HSE06 on r2SCAN+rVV10 geometries gives an unsupported (001) nanosheet comprising 6 cationic layers of orthorhombic Pca21-HfO₂ (bare slab, polar direction along c, face labels follow the polarization of the bulk-truncated structure) (remark: not checked against measurements) an energy of the parent bulk crystal relative to the bulk monoclinic (P21/c) phase of 72.4 meV per cation.
PBEsol on r2SCAN+rVV10 geometries predicts that a slab model of the cubic ZrO₂ (100) surface (Fm-3m, free-standing, 4 cation layers) (without adsorbed species) (remark: not checked against measurements) has an energy of the parent bulk crystal relative to the bulk monoclinic (P21/c) phase of 143.3 meV per cation.
r2SCAN on r2SCAN+rVV10 geometries predicts that a free-standing (101) film of 5 cation layers cut from tetragonal (P42/nmc) Hf0.5Zr0.5O2 (indexed on a 3.6 × 3.6 × 5.2 Å cell, Hf and Zr in alternate planes, with 2 H2O taken up on each face per 45 Å² cell) (remark: not checked against measurements) has an energy of the parent bulk crystal relative to the bulk monoclinic (P21/c) phase of 114.1 meV per cation.